Relaxed structures from a DFT study of these cases:
- a regular As-As bond with added 2 F near the interface of Al2O3 on As-terminated In0.5Ga0.5As(001)
- a regular As-As bond near the interface of Al2O3 on As-terminated In0.5Ga0.5As(001)

They can include metastable forms and reference structures, such as a clean host or a free molecule. Learned potentials proposed many of the starting structures, and made any amorphous part.

A periodic cell (Al58As56F2Ga24H4In24O81), relaxed in HSE06:
249
Lattice="11.849 0 0 0 11.7451 0 -0.5169 -0.4714 31.2563" pbc="T T T"
As 0.939 0.723 0.23
As 7.997 2.105 0.215
As 4.183 4.702 0.178
As 10.652 4.785 0.305
As 0.65 6.471 0.308
As 8.123 7.754 0.259
H 5.275 5.735 0.41
As 9.631 9.677 0.631
As 3.486 9.341 0.664
In 11.804 2.753 1.531
In 5.734 2.915 1.64
In 5.808 8.708 1.557
Ga 2.661 11.457 1.611
Ga 8.55 -0.009 1.696
Ga 2.585 5.721 1.78
Ga 9.042 5.879 1.801
In 11.743 8.521 1.797
As 4.137 1.28 2.985
As 10.106 1.356 3.065
As 7.403 4.374 3.067
As 4.187 7.14 3.113
As 1.435 4.113 3.225
As 7.287 10.155 3.171
As 1.387 10.074 3.257
As 10.167 7.242 3.449
Ga 8.705 2.781 4.528
Ga 2.855 2.706 4.612
In 5.718 5.673 4.624
Ga 2.823 8.586 4.612
In 5.677 11.62 4.6
In 11.589 11.566 4.61
In 11.737 5.602 4.719
Ga 8.676 8.701 4.708
As 1.424 1.254 6.049
As 7.348 1.303 6.035
As 4.19 4.158 6.11
As 10.062 4.163 6.097
As 1.478 7.126 6.114
As 7.302 7.168 6.092
As 4.152 10.089 6.08
As 10.061 10.123 6.153
Ga 8.701 5.678 7.512
In 11.688 8.592 7.546
Ga 2.769 11.535 7.525
In 5.781 2.712 7.575
In 11.691 2.709 7.555
Ga 2.817 5.645 7.554
In 5.737 8.633 7.581
Ga 8.685 11.586 7.557
As 4.161 1.226 9
As 10.083 1.251 9.03
As 1.434 4.197 9.021
As 7.363 4.216 9.008
As 4.166 7.11 9.026
As 10.075 7.114 8.995
As 1.43 10.071 9.009
As 7.354 10.093 9.037
Ga 2.821 2.715 10.449
Ga 8.716 2.735 10.458
In 11.651 5.643 10.481
In 5.766 5.654 10.493
Ga 2.791 8.587 10.456
Ga 8.72 8.58 10.473
In 5.742 11.528 10.505
In 11.672 11.504 10.487
As 1.43 1.271 11.9
As 7.319 1.309 11.938
As 1.387 7.151 11.913
As 4.215 9.975 11.941
As 4.229 4.121 11.95
As 10.079 4.142 11.956
As 7.335 7.131 11.967
As 10.116 9.996 11.957
Ga 2.81 5.654 13.244
Ga 2.836 11.516 13.253
Ga 8.699 11.523 13.279
In -0.152 2.692 13.434
Ga 8.672 5.597 13.372
In -0.171 8.539 13.524
In 5.778 8.553 13.544
In 5.808 2.724 13.574
As 4.121 1.134 14.846
As 10.082 1.126 14.8
As 1.468 4.273 14.755
As 1.524 10.144 14.794
As 4.1 6.977 14.854
As 9.989 6.984 14.895
As 7.429 10.148 14.864
As 7.396 4.271 15.062
Ga 2.755 2.723 16.162
Ga 2.891 8.654 16.211
Ga 8.812 2.613 16.294
In -0.168 5.568 16.332
Ga 8.806 8.66 16.323
In -0.261 11.333 16.311
In 5.686 11.434 16.388
In 5.589 5.602 16.58
As 0.74 7.826 17.425
As 0.96 1.645 17.541
As 6.617 7.846 17.607
As 10.923 3.389 17.656
As 4.39 3.554 17.73
H 8.401 0.206 17.849
As 7.346 1.294 17.785
As 4.677 9.436 17.796
As 10.698 9.401 17.856
F 8.697 5.311 18.761
H 1.065 7.58 18.88
Al 2.857 4.059 19.45
F 5.979 5.512 19.595
O 9.588 -0.218 19.808
O 1.25 4.742 19.843
Al -0.223 3.731 19.963
Al 6.428 8.079 20.041
Al 1.475 1.15 20.07
O 4.524 0.417 20.23
Al 7.426 1.813 20.241
Al 8.745 6.164 20.197
O 9.927 7.394 20.19
O 6.831 9.774 20.216
O -0.055 1.985 20.35
O 2.694 2.472 20.406
Al 10.304 1.078 20.636
O 9.094 2.39 20.571
Al 8.324 10.691 20.601
Al 4.407 2.02 20.739
O 6.019 2.793 20.736
O 3.561 5.162 20.699
Al 5.629 10.995 20.783
Al 5.143 5.878 21.002
O 4.975 7.656 21.008
O 7.158 0.247 21.067
O 7.452 7.097 21.058
O 1.301 -0.16 21.175
Al 1.927 5.869 21.163
O 2.454 7.533 21.499
O 10.988 4.06 21.584
O 8.596 5.017 21.58
Al 10.082 8.243 21.653
O 0.262 6.489 21.815
O 9.184 9.84 21.88
Al 9.236 3.465 22.031
O -0.189 9.055 21.955
Al 3.826 8.528 22.111
O 4.683 10.174 22.091
O 10.48 0.737 22.381
Al 6.091 3.419 22.449
O 6.03 5.215 22.41
Al 0.79 10.494 22.39
O 4.252 2.71 22.465
Al 1.032 7.912 22.543
O 1.787 4.771 22.618
O 7.729 2.642 22.669
Al 7.751 6.198 22.668
Al -0.003 5.069 22.752
Al 2.637 3.304 22.944
O 9.361 7.216 22.97
O 2.106 9.447 23.032
Al 9.794 10.802 23.249
Al 11.342 1.892 23.424
O 1.214 2.373 23.408
O 5.868 0.825 23.725
O 10.081 3.123 23.673
Al 4.784 11.055 23.662
O 4.029 7.796 23.774
O -0.335 10.81 23.848
O 8.48 0.01 23.982
Al 7.49 1.469 23.956
O 7.056 7.233 24.148
O 3.533 0.566 24.195
O 5.991 3.255 24.282
O 8.228 5.011 24.34
O 1.122 7.502 24.279
O 6.136 10.101 24.418
Al 4.625 2.003 24.461
O 11.372 5.272 24.463
O 9.111 9.464 24.54
Al 8.841 7.72 24.567
O 3.195 3.367 24.688
Al 2.585 8.64 24.681
Al 5.387 7.29 24.767
Al 9.823 4.426 24.917
O 3.78 10.025 24.937
Al 6.621 4.716 25.031
Al 7.753 10.454 24.964
O -0.148 1.481 25.133
Al 1.474 2.407 25.307
O 5.072 5.596 25.275
Al -0.122 -0.247 25.451
Al 0.694 6.232 25.48
Al 3.039 -0.248 25.749
O 7.926 1.724 25.738
Al 3.565 4.72 25.841
O 2.385 5.963 25.999
O 9.608 7.051 25.954
Al 5.358 9.914 26.043
O 1.371 10.768 25.976
O 2.453 1.337 26.349
O 4.964 1.99 26.267
O 0.99 3.695 26.329
O 5.35 8.156 26.33
O 9.807 3.539 26.444
O 2.251 8.479 26.429
O 10.305 0.046 26.51
Al 9.577 1.731 26.546
O 7.165 10.277 26.609
Al 6.59 2.391 26.707
O 6.793 4.159 26.689
O 4.453 11.168 26.93
O 0.241 6.743 27.182
O 3.572 3.901 27.447
Al 10.324 7.756 27.377
O 11.162 9.329 27.351
Al 1.148 9.594 27.424
Al 3.552 2.087 27.552
Al 2.192 7.027 27.565
Al 1.138 3.675 28.049
Al 10.678 10.923 28.044
Al 5.228 7.668 28.05
O 9.437 1.955 28.335
Al 9.708 3.749 28.307
Al 6.77 4.901 28.283
O 3.882 6.561 28.264
O 8.557 8.469 28.252
Al 7.773 10.04 28.252
O 6.951 2.055 28.37
O 6.628 6.648 28.412
O 0.528 11.201 28.399
O 11.371 4.19 28.639
O 1.922 2.179 28.687
O 8.452 4.933 28.741
O 1.771 5.306 28.705
O 1.808 8.495 28.746
Al 4.808 11.268 28.681
O 4.746 9.194 28.811
O 9.098 11.135 28.774
O 4.515 1.385 28.913
O 10.251 6.803 28.89
Al 3.664 4.911 28.977
Al -0.043 5.902 29.024
O 6.609 11.181 29.009
Al 8.419 6.869 29.127
Al 8.048 0.848 29.177
O 5.48 4.144 29.198
O 3.044 11.087 29.247
Al 1.62 0.505 29.401
Al 3.116 9.323 29.634
Al 5.748 2.408 29.666
H 9.515 9.412 30.452

A periodic cell (Al58As56F2Ga24H4In24O81, charge -1, net moment 1 μB), relaxed in HSE06:
249
Lattice="11.849 0 0 0 11.7451 0 -0.5169 -0.4714 31.2563" pbc="T T T"
As 0.952 0.739 0.226
As 7.987 2.109 0.192
As 4.181 4.702 0.163
As 10.655 4.791 0.302
As 0.655 6.474 0.302
As 8.125 7.755 0.253
H 5.271 5.738 0.384
As 9.63 9.682 0.623
As 3.494 9.354 0.659
In 11.81 2.762 1.533
In 5.741 2.925 1.63
In 5.812 8.714 1.558
Ga 2.67 11.471 1.608
Ga 8.55 -0.001 1.69
Ga 2.593 5.726 1.776
Ga 9.046 5.89 1.799
In 11.749 8.532 1.788
As 4.146 1.293 2.985
As 10.107 1.364 3.064
As 7.406 4.384 3.064
As 4.191 7.146 3.114
As 1.442 4.122 3.228
As 7.29 10.166 3.171
As 1.392 10.085 3.252
As 10.176 7.255 3.445
Ga 8.709 2.794 4.532
Ga 2.863 2.715 4.619
In 5.724 5.682 4.632
Ga 2.826 8.597 4.615
In 5.684 11.634 4.606
In 11.596 11.575 4.615
In 11.744 5.617 4.724
Ga 8.684 8.712 4.713
As 7.352 1.319 6.042
As 1.434 1.261 6.056
As 4.197 4.167 6.12
As 10.066 4.178 6.099
As 1.481 7.142 6.122
As 7.309 7.18 6.098
As 4.156 10.101 6.082
As 10.068 10.134 6.16
Ga 8.708 5.692 7.529
Ga 2.778 11.542 7.545
In 5.788 2.724 7.598
In 11.7 2.724 7.559
Ga 2.819 5.657 7.565
In 5.743 8.648 7.59
In 11.694 8.606 7.569
Ga 8.694 11.603 7.567
As 4.169 1.234 9.022
As 10.096 1.269 9.033
As 1.433 4.212 9.029
As 7.373 4.23 9.027
As 4.17 7.124 9.028
As 10.08 7.127 9.015
As 1.438 10.081 9.032
As 7.357 10.113 9.04
Ga 2.818 2.729 10.467
Ga 8.741 2.753 10.482
In 11.652 5.649 10.512
In 5.765 5.672 10.509
Ga 2.797 8.583 10.486
Ga 8.721 8.607 10.49
In -0.166 11.532 10.509
In 5.758 11.54 10.539
As 1.426 1.302 11.93
As 1.402 7.136 11.944
As 7.359 1.318 11.953
As 4.223 4.138 11.956
As 10.092 4.151 12
As 7.331 7.156 11.972
As 4.22 9.981 11.959
As 10.12 10.028 11.965
Ga 8.751 -0.179 13.342
Ga 2.792 5.617 13.317
Ga 2.835 11.53 13.269
Ga 8.664 5.628 13.393
In -0.138 2.71 13.524
In -0.163 8.563 13.515
In 5.832 2.751 13.551
In 5.774 8.555 13.58
As 4.175 1.151 14.81
As 1.502 10.167 14.792
As 10.085 1.177 14.904
As 1.484 4.257 14.884
As 4.087 6.981 14.895
As 9.992 7.035 14.88
As 7.432 10.166 14.872
As 7.355 4.311 15.059
Ga 2.822 2.636 16.236
Ga 2.872 8.689 16.219
Ga 8.811 8.689 16.332
Ga 8.807 2.753 16.375
In -0.236 5.615 16.387
In -0.202 11.389 16.401
In 5.687 11.451 16.393
In 5.583 5.613 16.638
As 0.737 7.86 17.434
As 10.819 3.506 17.631
As 6.6 7.874 17.619
As 1.352 1.34 17.691
H 8.427 0.246 17.799
As 7.346 1.309 17.766
As 4.422 3.521 17.815
As 4.659 9.473 17.805
As 10.694 9.423 17.867
F 8.484 5.453 18.696
H 1.072 7.609 18.886
Al 2.827 4.028 19.48
F 5.934 5.555 19.611
O 9.554 -0.249 19.802
O 1.229 4.719 19.831
Al -0.248 3.68 19.899
Al 1.541 1.097 20.144
Al 6.408 8.056 20.054
O 4.485 0.442 20.242
Al 7.44 1.786 20.206
Al 8.73 6.167 20.176
O 9.929 7.379 20.193
O 6.797 9.756 20.235
O -0.039 1.924 20.293
Al 10.317 1.036 20.604
O 9.105 2.351 20.554
O 2.669 2.523 20.644
Al 8.29 10.672 20.608
Al 4.449 2.058 20.71
O 6.066 2.806 20.717
O 3.543 5.148 20.718
Al 5.587 10.991 20.756
Al 5.115 5.871 21.034
O 4.959 7.645 21.037
O 7.124 0.237 21.051
O 7.453 7.097 21.074
Al 1.898 5.852 21.155
O 1.318 -0.169 21.284
O 2.428 7.516 21.497
O 11.003 3.99 21.563
O 8.608 4.997 21.55
Al 10.063 8.228 21.657
O 0.241 6.456 21.821
O 9.164 9.823 21.884
Al 9.25 3.437 21.998
O -0.209 9.03 21.988
Al 3.796 8.521 22.115
O 4.648 10.17 22.076
O 10.481 0.694 22.36
Al 6.128 3.403 22.442
O 6.042 5.2 22.418
Al 0.776 10.461 22.441
O 4.339 2.688 22.477
O 1.783 4.736 22.598
Al 1.01 7.874 22.556
O 7.751 2.618 22.661
Al 2.633 3.221 22.747
Al 0 5.011 22.729
Al 7.765 6.175 22.657
O 9.354 7.198 22.975
O 2.093 9.406 23.052
Al 9.788 10.789 23.245
O 1.217 2.339 23.344
Al 11.351 1.863 23.384
Al 4.779 11.042 23.646
O 5.875 0.797 23.743
O 10.085 3.089 23.654
O 4.019 7.777 23.774
O -0.353 10.787 23.877
O 8.476 -0.005 23.983
Al 7.489 1.461 23.956
O 3.529 0.554 24.169
O 7.052 7.194 24.163
O 6.035 3.229 24.289
O 8.243 4.991 24.317
O 1.119 7.461 24.289
Al 4.618 2.006 24.413
O 11.368 5.238 24.441
O 6.122 10.062 24.397
O 9.094 9.443 24.541
O 3.18 3.345 24.613
Al 8.831 7.699 24.57
Al 2.581 8.609 24.683
Al 5.379 7.271 24.76
Al 9.828 4.389 24.887
O 3.769 10.014 24.93
Al 7.734 10.435 24.944
Al 6.63 4.722 25.007
O -0.121 1.486 25.1
Al 1.508 2.428 25.229
O 5.064 5.572 25.25
Al -0.11 -0.227 25.453
Al 0.706 6.164 25.467
Al 3.034 -0.247 25.726
O 7.928 1.713 25.737
Al 3.55 4.685 25.783
O 2.405 5.96 25.991
O 9.595 7.035 25.959
Al 5.341 9.9 26.026
O 1.372 10.771 25.986
O 4.95 1.997 26.239
O 2.445 1.345 26.312
O 1.008 3.718 26.271
O 5.338 8.142 26.323
O 9.811 3.527 26.43
O 2.248 8.476 26.431
O 10.321 0.062 26.512
Al 9.567 1.726 26.544
O 7.146 10.27 26.593
Al 6.579 2.402 26.67
O 6.801 4.169 26.671
O 4.447 11.168 26.913
O 0.24 6.721 27.163
O 11.162 9.318 27.344
O 3.558 3.894 27.416
Al 10.361 7.727 27.354
Al 1.148 9.592 27.421
Al 3.548 2.081 27.515
Al 2.194 7.019 27.551
Al 1.143 3.672 27.999
Al 5.225 7.663 28.044
Al 10.669 10.91 28.033
Al 7.757 10.04 28.236
O 9.423 1.96 28.332
O 6.935 2.055 28.339
Al 9.706 3.749 28.286
Al 6.77 4.899 28.267
O 3.878 6.561 28.268
O 8.539 8.475 28.262
O 6.625 6.645 28.409
O 0.514 11.189 28.407
O 11.374 4.18 28.609
O 1.907 2.173 28.652
O 8.453 4.933 28.732
O 1.769 5.296 28.685
O 1.801 8.486 28.743
Al 4.798 11.269 28.661
O 4.741 9.192 28.799
O 9.085 11.138 28.752
O 4.498 1.384 28.891
Al 3.661 4.901 28.948
O 10.257 6.799 28.88
Al -0.04 5.886 29.017
O 6.597 11.186 28.994
Al 8.42 6.874 29.112
Al 8.033 0.852 29.15
O 5.471 4.142 29.174
O 3.034 11.082 29.229
Al 1.614 0.507 29.382
Al 5.737 2.404 29.636
Al 3.112 9.319 29.623
H 9.505 9.42 30.442

A periodic cell (Al58As56F2Ga24H4In24O81, charge -1, net moment 1 μB), relaxed in HSE06:
249
Lattice="11.849 0 0 0 11.7451 0 -0.5169 -0.4714 31.2563" pbc="T T T"
As 0.944 0.747 0.241
As 7.984 2.115 0.175
As 4.189 4.732 0.172
As 10.668 4.821 0.314
As 0.666 6.502 0.295
As 8.134 7.779 0.261
H 5.281 5.772 0.37
As 9.644 9.707 0.621
As 3.501 9.369 0.664
In -0.022 2.79 1.54
In 5.759 2.954 1.627
In 5.825 8.741 1.564
Ga 2.682 11.492 1.609
Ga 8.566 0.024 1.699
Ga 2.605 5.759 1.785
Ga 9.063 5.918 1.811
In 11.768 8.561 1.785
As 4.165 1.321 2.983
As 10.125 1.395 3.076
As 7.427 4.411 3.068
As 4.211 7.179 3.129
As 1.459 4.152 3.241
As 7.307 10.192 3.184
As 1.409 10.112 3.257
As 10.198 7.288 3.448
Ga 8.732 2.832 4.545
Ga 2.893 2.745 4.625
In 5.757 5.717 4.639
Ga 2.847 8.638 4.627
In 11.625 11.609 4.624
In 5.704 11.673 4.614
In 11.765 5.655 4.736
Ga 8.715 8.743 4.724
As 1.475 1.285 6.07
As 7.375 1.358 6.052
As 4.234 4.196 6.125
As 10.089 4.221 6.119
As 1.507 7.181 6.133
As 7.348 7.208 6.113
As 4.175 10.148 6.098
As 10.103 10.165 6.17
Ga 8.729 -0.104 7.566
In -0.109 2.76 7.553
In 5.826 2.768 7.62
Ga 2.861 5.696 7.561
Ga 8.742 5.733 7.574
In -0.119 8.646 7.593
In 5.777 8.691 7.58
Ga 2.816 11.584 7.594
As 10.139 1.306 9.024
As 1.478 4.25 9.014
As 4.223 7.159 9.019
As 7.386 10.155 9.03
As 4.218 1.291 9.071
As 7.405 4.263 9.075
As 10.121 7.178 9.061
As 1.473 10.107 9.079
Ga 2.858 2.813 10.495
Ga 8.806 2.774 10.501
In -0.133 5.67 10.519
In 5.794 5.73 10.544
Ga 2.866 8.595 10.503
Ga 8.737 8.678 10.511
In -0.146 11.58 10.53
In 5.833 -0.159 10.565
As 1.455 1.373 11.92
As 7.456 1.336 12
As 4.237 4.238 12.024
As 10.156 4.181 12.012
As 1.503 7.109 11.96
As 7.382 7.203 12
As 4.284 10.018 11.96
As 10.095 10.128 11.999
Ga 2.882 -0.151 13.217
Ga 8.736 5.668 13.402
In -0.147 8.567 13.353
Ga 8.798 -0.101 13.536
In 5.918 2.831 13.499
Ga 2.843 5.672 13.515
In -0.088 2.752 13.557
In 5.839 8.617 13.604
As 1.433 10.21 14.584
As 4.298 1.194 14.699
As 10.181 7.026 14.809
As 7.441 4.323 15.033
As 4.154 7.148 15.038
As 7.488 10.142 15.021
As 10.197 1.313 15.106
As 1.538 4.163 15.059
Ga 2.779 8.921 16.14
Ga 2.998 2.487 16.307
Ga 9.068 8.626 16.31
In 5.689 -0.22 16.416
In -0.055 11.367 16.396
In -0.146 5.634 16.469
Ga 8.882 2.933 16.56
In 5.73 5.653 16.619
As 0.839 7.908 17.393
As 7.226 7.62 17.595
As 2.116 0.513 17.721
H 8.449 0.308 17.76
As 7.369 1.372 17.77
As 4.54 3.56 17.812
As 3.77 10.394 17.848
As 10.821 9.443 17.881
As 10.151 4.44 18.141
H 1.302 7.709 18.819
F 7.47 4.892 19.175
F 5.336 6.431 19.304
Al 2.968 4.043 19.505
O 9.549 11.437 19.734
O 1.332 4.677 19.826
O 0.009 1.845 19.898
Al -0.177 3.652 19.86
Al 8.62 5.858 20.012
Al 6.342 7.965 19.952
Al 1.612 1.005 20.079
O 9.636 7.271 20.12
O 6.723 9.689 20.14
Al 7.44 1.749 20.218
O 4.49 0.398 20.286
Al 10.374 0.985 20.479
O 9.131 2.28 20.522
O 2.705 2.476 20.508
Al 8.26 10.609 20.502
Al 4.436 2.006 20.745
O 6.047 2.748 20.729
O 3.671 5.139 20.765
Al 5.576 10.937 20.795
O 7.127 0.164 21.02
Al 5.253 5.991 21.031
O 7.203 6.76 20.955
Al 1.976 5.822 21.15
O 4.994 7.764 21.216
O 1.254 -0.169 21.285
O 2.399 7.503 21.483
Al 9.97 8.136 21.547
O 11.163 3.724 21.616
O 8.745 4.907 21.574
O 0.219 6.36 21.765
O 9.106 9.758 21.799
O -0.278 8.944 21.89
Al 9.288 3.311 21.993
O 4.589 10.198 22.112
O 10.553 0.693 22.247
Al 3.736 8.543 22.162
Al 6.114 3.34 22.445
O 6.061 5.114 22.413
Al 0.686 10.404 22.377
O 4.313 2.653 22.494
Al 0.946 7.812 22.508
O 7.741 2.545 22.625
O 1.854 4.774 22.627
Al 7.779 6.045 22.604
Al 0.051 4.922 22.71
Al 2.678 3.271 22.866
O 9.236 7.182 22.904
O 2.017 9.383 23.022
Al 9.713 10.687 23.192
Al 11.384 1.863 23.294
O 1.241 2.387 23.34
O 10.051 2.998 23.671
Al 4.737 11.044 23.666
O 5.863 0.777 23.763
O 3.929 7.763 23.813
O 11.405 10.685 23.822
O 8.463 -0.045 23.947
Al 7.488 1.428 23.952
O 3.509 0.559 24.202
O 6.984 7.078 24.197
O 6.043 3.207 24.298
O 8.248 4.948 24.284
O 1.038 7.45 24.259
Al 4.62 1.987 24.45
O 11.36 5.179 24.407
O 6.072 10.035 24.395
Al 8.754 7.637 24.533
O 9.007 9.385 24.479
O 3.188 3.327 24.659
Al 2.499 8.607 24.673
Al 5.305 7.245 24.766
Al 9.818 4.328 24.857
O 3.713 10.001 24.928
Al 7.688 10.41 24.923
O -0.085 1.395 24.995
Al 6.608 4.757 24.965
Al 1.479 2.363 25.239
O 5.004 5.544 25.25
Al -0.162 -0.294 25.379
Al 0.642 6.169 25.448
Al 2.993 -0.27 25.737
O 7.907 1.679 25.729
Al 3.511 4.678 25.812
O 9.577 7.028 25.918
O 2.332 5.925 25.984
Al 5.299 9.876 26.023
O 1.321 10.735 25.955
O 2.422 1.308 26.346
O 4.935 1.99 26.262
O 0.961 3.637 26.284
O 5.297 8.122 26.327
O 9.792 3.497 26.418
O 2.185 8.445 26.417
O 10.309 0.059 26.48
Al 9.531 1.703 26.54
Al 6.567 2.42 26.644
O 6.792 4.189 26.64
O 7.118 10.251 26.577
O 4.417 11.143 26.914
O 0.19 6.704 27.155
Al 10.301 7.722 27.339
O 11.119 9.308 27.324
O 3.515 3.878 27.433
Al 1.104 9.571 27.411
Al 3.524 2.064 27.532
Al 2.146 6.993 27.543
Al 1.112 3.647 28.006
Al 5.191 7.647 28.046
Al 10.65 10.91 28.006
Al 6.747 4.892 28.249
O 3.842 6.542 28.25
O 8.516 8.455 28.235
Al 7.736 10.026 28.215
O 9.403 1.941 28.326
O 6.921 2.056 28.316
Al 9.679 3.733 28.27
O 6.595 6.636 28.42
O 0.492 11.167 28.403
O 11.341 4.166 28.611
O 1.886 2.159 28.675
O 8.427 4.916 28.726
O 1.731 5.285 28.68
O 1.772 8.473 28.736
O 9.062 11.128 28.721
Al 4.775 11.253 28.661
O 4.714 9.176 28.803
O 4.485 1.366 28.901
O 10.22 6.79 28.871
Al 3.63 4.892 28.953
Al -0.078 5.877 29.004
O 6.579 11.172 28.981
Al 8.007 0.839 29.132
Al 8.392 6.864 29.116
O 5.449 4.13 29.155
O 3.01 11.07 29.228
Al 1.588 0.489 29.383
Al 5.729 2.397 29.619
Al 3.081 9.307 29.618
H 9.513 9.445 30.439
